DFT results

| formula | symmetry | system | functional | result |
|---|---|---|---|---|
| tetragonal MgAs₂ | I4₁22 | - | r2SCAN+rVV10 | crystallographic density Dx 4.04 g/cc; ΔE vs. competing phases 48 meV per atom; cohesive energy of the solid 3.06 eV atom⁻¹ |
| LiLa2O2(AsO4) | P-1 | temperature: 300 | Boltzmann equation in r2SCAN | r2SCAN BTE lattice thermal conductivity at room temperature, averaged over x, y and z 4.66 W/(m K); lattice thermal conductivity along the least conductive direction at room temperature (r2SCAN) 2.99 W/(m K); r2SCAN anisotropy ratio (max/min) of the lattice thermal conductivity κL at room temperature 1.9; average frequency-normalised phonon broadening at room temperature at the r2SCAN level 1.9 %; off-diagonal fraction κOD/κL at room temperature (BTE, r2SCAN) 8.63 % |
| cubic Na₄MgHgF₈ | F4̄3m | - | r2SCAN meta-GGA | computed smallest direct gap 3.83 eV |
| rhombohedral GaGeSiP | R3m | temperature: 300 | HSE06 hybrid DFT | lattice thermal conductivity along the c axis at room temperature (BTE, HSE06) 84.81 W/(m K) |